Na2Li9Ti19WB48 (R3m) by r2SCAN -> magnetization M 0.00 μ_B/atom
MgMnHfO4 (P4122) by r2SCAN+U -> magnetization M 0.00 μ_B/atom